SevenNet-0 (machine-learned potential) gives InGaO3 in Pna21 a ΔH_mix relative to In2O3 (Pbcn) and Ga2O3 (Pbcn) of 10.96 meV per atom.

SevenNet-0 (machine-learned potential) gives Ga3InO6 in Pc, #7 a ΔH_mix relative to In2O3 (Pbcn) and Ga2O3 (Pbcn) of 18.18 meV per atom.